DFT results

silicon (111), monolayer hydrogen-terminated (one H per top Si atom), after 2.6 H per nm² are replaced by chlorine, lateral cell area of 1.15 nm²
functional: r2SCAN+rVV10
remark: from a provisional projection
mean ICOHP of the intact Si–Si back bonds before modification, for surface Si bonded to 1 Cl of the added atoms: -5.55 eV
bond-averaged ICOHP for intact back bonds from surface Si with 1 added Cl to neighboring Si, after modification: -5.56 eV